DFT results

Al1 Co1 Cu1 Ir1, thin (110)-oriented layer, about 8 Å thick, with nickel in place of the outermost aluminum | PBEsol | D(E) averaged from about 0.2 eV below to about 0.2 eV above EF: 1.059 states/eV per atom | spin polarization P close to the Fermi level: -51.45 % | max. atomic spin moment ms: 1.835 μ_B
Mn (Pm-3n) | PBEsol | D(E) averaged from about 0.2 eV below to about 0.2 eV above EF: 1.686 states/eV per atom